First-principles data

According to DFT-r2SCAN, S on the Ni site at the (110) twin boundary in MnP-type NiSi (solute on the Ni site 2.9 Å away from the interface plane, boundary area of 0.68 nm² per solute atom) (remark: not checked against measurements) has a segregation energy from substitutional solution in the NiSi bulk (negative when the solute is bound) of -0.59 eV.